| Compound | Space group | System | Theory | Remark | Result |
|---|---|---|---|---|---|
| AgV4Te8 | #119 | neutral antisite Ag on the Te sublattice (4-fold site), 26-atom cell | DFT-PBEsol | - | mean density of states in a window of roughly ±0.4 eV centred on E_F 0.588 states/eV per atom; DOS spin polarization near E_F 15.68 %; net spin magnetic moment per cell 12.08 Bohr magnetons; maximum spin magnetic moment on a single atom 1.617 Bohr magnetons |
| InAu3Sc4 | #166 | - | OFR2 | - | mean density of states in a window of roughly ±0.4 eV centred on E_F 0.771 states/eV per atom |
| Al4Pd2RuLa | #166 | neutral N at an interstitial site, 32-atom cell | DFT-HSE06 | - | mean density of states in a window of roughly ±0.4 eV centred on E_F 0.282 states/eV per atom |
| Hf3Ti4N7 | R3m | O substituting for N (site 1 of 7), 14.3% O | DFT-HSE06 | - | mean density of states in a window of roughly ±0.4 eV centred on E_F 0.334 states/eV per atom |
| NbRuP | Pnma | - | r2SCAN+D3(BJ)-ATM | - | mean density of states in a window of roughly ±0.4 eV centred on E_F 0.364 states/eV per atom |
| VZrHfS6 | #146 | neutral Hf vacancy defect, 36-atom cell | r2SCAN+D3(BJ)-ATM | doubtful: the average over energy may be far from the value at the Fermi level itself, and can even change the other way | mean density of states in a window of roughly ±0.4 eV centred on E_F 0.149 states/eV per atom |
| Rh6Ta7 | #166 | - | MVS | - | mean density of states in a window of roughly ±0.4 eV centred on E_F 0.803 states/eV per atom |
| AlB2-type yttrium diboride | #191 | Ti atom occupying an Y lattice site, 1 in 8 | r2SCAN+D3(BJ)-ATM+SOC | - | mean density of states in a window of roughly ±0.4 eV centred on E_F 0.297 states/eV per atom |
| K2NiBr5 | P4/mmm | S substituting for Br (5-fold site), 1 in 20 | DFT-r2SCAN | doubtful: the cells may differ in a second way, such as a distortion that only some of them made, so their differences needn't come from the stated change | mean density of states in a window of roughly ±0.4 eV centred on E_F 0.232 states/eV per atom; DOS spin polarization near E_F -32.73 %; net spin magnetic moment per cell 0.500 Bohr magnetons; maximum spin magnetic moment on a single atom 1.264 Bohr magnetons |
| Ti2ZrHfN4 | #166 | O atom occupying a N lattice site (next to 3 Hf and 3 Ti), 25% O | LDA (VWN) | - | mean density of states in a window of roughly ±0.4 eV centred on E_F 0.416 states/eV per atom |
| Cu5Si (pentacopper silicide) | #8 | neutral Cu vacancy defect (site 1 of 5), 36-atom cell | DFT-r2SCAN | - | mean density of states in a window of roughly ±0.4 eV centred on E_F 0.290 states/eV per atom |
| Ga2Rh3Ca | #191 | - | mBEEF | - | mean density of states in a window of roughly ±0.4 eV centred on E_F 0.542 states/eV per atom |
| sudovikovite (platinum diselenide) | - | neutral Pt self-interstitial, 27-atom cell | HSE06+D3(BJ) | - | mean density of states in a window of roughly ±0.4 eV centred on E_F 0.225 states/eV per atom |
| WSTe | #216 | - | DFT (LDA) | - | mean density of states in a window of roughly ±0.4 eV centred on E_F 0.664 states/eV per atom |
| CuAu3Pd2 | #12 | neutral antisite Au on the Cu sublattice, 36-atom cell | DFT-HSE06 | - | mean density of states in a window of roughly ±0.4 eV centred on E_F 0.266 states/eV per atom |
| MnGe2 | #140 | Sb atom occupying a Ge lattice site, 1 in 16 | DFT-PBEsol | - | mean density of states in a window of roughly ±0.4 eV centred on E_F 0.640 states/eV per atom; DOS spin polarization near E_F 4.89 %; net spin magnetic moment per cell 11.01 Bohr magnetons; maximum spin magnetic moment on a single atom 1.558 Bohr magnetons |
| UOTe (uranium oxytelluride) | #129 | N atom occupying an O lattice site, 1 in 8 | DFT-r2SCAN | doubtful: the cells may be in different spin or electronic states, so their differences needn't come from the stated change | mean density of states in a window of roughly ±0.4 eV centred on E_F 0.568 states/eV per atom; DOS spin polarization near E_F 86.05 % |
| ScY3Ca4Te8 | #166 | - | DFT-HSE06 | - | mean density of states in a window of roughly ±0.4 eV centred on E_F 0.400 states/eV per atom |
| AlSc2YC | #123 | neutral Al self-interstitial, 30-atom cell | HSE12s | - | mean density of states in a window of roughly ±0.4 eV centred on E_F 0.265 states/eV per atom |
| BaRh2Zn2 | I4/mmm | Sr substituting for Ba, 1 in 5 | DFT-HSE06 | - | mean density of states in a window of roughly ±0.4 eV centred on E_F 0.258 states/eV per atom |
| Ga5Mg2 | #139 | - | DFT (LDA) | - | mean density of states in a window of roughly ±0.4 eV centred on E_F 0.275 states/eV per atom |
| Al3Ni2Ru2Ti | #8 | - | DFT-PBEsol | doubtful: it relaxed to a cell whose proportions differ from the given one's by over 8% | mean density of states in a window of roughly ±0.4 eV centred on E_F 0.453 states/eV per atom |
| Ba3ScPb2O9 | P-3m1 | - | LAK | - | mean density of states in a window of roughly ±0.4 eV centred on E_F 0.692 states/eV per atom |
| Al6CuPt2 | #71 | - | DFT-HSE06 | - | mean density of states in a window of roughly ±0.4 eV centred on E_F 0.344 states/eV per atom |